Simulation summary

- Si(111) surface with each topmost Si atom bonded to one H atom, etch step (*Si)3Si(NH2) + HCl(g) → (*Si)2SiCl(NH2) + *SiH (HCl breaking the Si-Si back bond), A_cell = 1.15 nm²: r2SCAN+rVV10 length of the new Si-Cl bond in the product 2.10 Å, length of the new Si-H bond in the product 1.49 Å